Simulation summary

monoclinic SnGe$_5$ (Cm), neutral Sn on the Ge site (site 10 of 10), 36-atom supercell / DFT-HSE06 (remark: doubtful) / calculated maximum gap around the Fermi energy: 0.215 eV / calculated E$_{LUMO}$ − E$_{HOMO}$: 0.215 eV
monoclinic La$_4$SnPTe$_2$ (P2/m), neutral Te on the Sn site, 32-atom supercell / DFT-HSE06 / mean density of states in a window of roughly ±0.4 eV centred on E$_F$: 0.335 states/eV per atom
luzonite (Cu$_3$AsS$_4$), Se-for-Cu substitution (site 1 of 2), sublattice concentration 1/12 / vdW-DF2 (remark: doubtful: it includes the strain energy of another functional's geometry) / energy of substitution: 1.54 eV
Ta5W (Cmmm), (010) surface, 6.9 Å film / DFT-PBEsol / mean density of states in a window of roughly ±0.2 eV centred on E$_F$: 1.198 states/eV per atom
NbRh$_2$Al$_3$, (110)-cut slab, film thickness ~8 Å, plane indexed on the ordered lattice, Ti replacing the outermost Al atoms / DFT-PBEsol / average nearest-neighbor distance: 2.563 Å / vertical height h between the lowest and highest atoms: 6.648 Å / substituent–host nearest-neighbor distance in the film: 2.560 Å
hexagonal Mg$_2$Cu$_3$Ge (P6$_3$/mmc), Ni-for-Cu substitution, sublattice concentration 1/18 / DFT-PBEsol / energy of substitution: -0.37 eV
MgVO3 (Cmcm), N substituting for O (2-fold site), 1 in 24 / DFT-PBEsol / total magnetization of the cell: 7 μ_B / maximum site-projected spin moment: 0.755 μ_B
Ta3Au2 (I4/mmm) / DFT-PBEsol / ΔH$_f$: -0.18 eV per atom
orthorhombic Ga$_3$PAs$_2$(110) surface (C222$_1$), thickness t = 15.9 Å / HISS+SOC / E$_{vac}$ − E$_{VBM}$: 5.44 eV
tetragonal Nb$_5$S$_4$ (I4/m), Cl-for-S substitution, sublattice concentration 1/12 / DFT-PBEsol / mean density of states in a window of roughly ±0.4 eV centred on E$_F$: 0.499 states/eV per atom
hexagonal CaScB$_4$ (P6/mmm) / DFT-r2SCAN / ΔH$_f$: -0.57 eV per atom
cubic lithium hexahydridoplatinate(IV) (Li$_2$PtH$_6$) (Fm-3m), Bi-for-Pt substitution, sublattice concentration 1/8 / DFT (LDA) (remark: doubtful: it includes the strain energy of another functional's geometry) / energy of substitution: 7.35 eV
monoclinic Cu$_2$ZrS$_3$ (P2$_1$/m) / BEEF-vdW / calculated band gap: 0.70 eV
orthorhombic Mg$_2$Pb$_4$S$_5$Se (Pmm2), neutral Pb on the Mg site (next to 4 S and 2 Se), vs. pure elements, 24 atoms/cell / DFT-HSE06 / formation energy: 1.91 eV
trigonal MgCd$_2$STe$_2$(11-20) surface (P3m1), thickness t = 11.0 Å / HSEsol / CBM depth below vacuum: 3.83 eV
tetragonal Co$_4$Pt$_5$Zn(110) surface (P4/mmm), thickness t = 7.6 Å / DFT-PBEsol / surface energy σ: 2.40 J/m2
ZrAuIn (P-62m), (10-10) surface, 12.4 Å film / r2SCAN+SOC / work function φ: 4.01 eV
monoclinic Cs$_2$In$_2$As$_2$O (C2/m) / DFT-r2SCAN / ΔH$_f$: -0.94 eV per atom
monoclinic ordered PbS$_{0.25}$Se$_{0.75}$ (P2$_1$/m), neutral vacancy on the Se sublattice (site 3 of 3), 32-atom supercell / DFT-HSE06 / calculated maximum gap around the Fermi energy: 0.452 eV / calculated E$_{LUMO}$ − E$_{HOMO}$: 0.452 eV
triclinic Sn$_2$GeSi$_{11}$ (P1), In-for-Sn substitution (next to 2 Si and 2 Sn), sublattice concentration 1/4 / DFT-r2SCAN / a: 3.874 Å / b lattice parameter: 8.949 Å / c: 9.774 Å / average distance from the dopant site to its 4 nearest neighbors: 2.654 Å / ΔV$_{atom}$/V$_{atom}$: -0.321 %
U2Ir2Sn (P4/mbm), (100) surface, 11.4 Å film / DFT-PBEsol / work function φ: 3.29 eV
orthorhombic TiSnS$_4$(110) surface (Imma), thickness t = 7.5 Å / DFT-r2SCAN / average nearest-neighbor distance: 2.389 Å / height difference between the highest and lowest nuclei in the film: 5.691 Å / closest atom–atom distance: 2.317 Å
orthorhombic Rb$_2$Au$_2$SeTe (Amm2) / DFT-r2SCAN / conduction-band effective mass: 0.50 mₑ
tetragonal Cu$_4$TiTe$_4$ (I-42m) / DFT-PBEsol / median optical excitation energy: 2.494 eV
tetragonal Nb$_2$Rh(101) surface (I4/mcm), thickness t = 8.0 Å / HISS / work function φ: 4.30 eV
monoclinic Pd$_2$Ga$_3$ (C2/m) / DFT-r2SCAN / mean atomic volume: 16.2 Å³/atom
orthorhombic SrRhZn (Pnma) / r2SCAN+D3(BJ)-ATM / ΔH$_f$: -0.36 eV per atom
hexagonal FePt$_5$(10-10) surface (P-62m), thickness t = 12.4 Å / DFT-r2SCAN / average nearest-neighbor distance: 2.672 Å / height difference between the highest and lowest nuclei in the film: 10.87 Å / closest atom–atom distance: 2.605 Å
černýite (copper cadmium tin sulfide), Ge-for-Cd substitution, sublattice concentration 1/4 / DFT-r2SCAN / energy of substitution: 1.99 eV
rhombohedral CoRh$_2$Se$_3$S (R-3m) / SevenNet-0 (machine-learned potential) / ΔH$_f$: -0.37 eV per atom
orthorhombic TaW$_5$As$_6$ (Amm2) / MS-B86bl (remark: doubtful: it includes the strain energy of another functional's geometry) / mixing enthalpy with respect to Cmcm WAs and Cmcm TaAs: 10.76 meV per atom
Hf2Nb4C3 (C2/m) / DFT-HSE06 / calculated band gap: 0.00 eV